Computed values

rutile GeO2, Cr substituting for Ge (CrGe), charge 0, spin 1, about D2h symmetry, nucleus: Ge with 6 O at 1.87 to 1.91 Å, 3.43 Å from the atom with the most spin, mean of 4 alike
functional: PBEsol on HSE06 geometries
remark: the isotropic part lacks core polarization
isotropic hyperfine coupling A_iso of the ⁷³Ge nucleus: -2.54 MHz
⁷³Ge anisotropic hf coupling A_aniso (A∥ = A_iso + 2A_aniso): -0.15 MHz

Ge-I, S substitutional paired with an In substitutional (SGe–InGe), at the measured lattice, charge 0, spin 1/2, about C3v symmetry, nucleus: Ge with 4 Ge at 2.45 Å, 7.93 Å from the atom with the most spin, mean of 6 alike
functional: r²SCAN on HSE06 geometries
remark: the cell is far too small for this state; sensitive to the k-mesh; the isotropic part lacks core polarization
isotropic hyperfine coupling A_iso of the ⁷³Ge nucleus: -12.9 MHz
⁷³Ge anisotropic hf coupling A_aniso (A∥ = A_iso + 2A_aniso): -0.28 MHz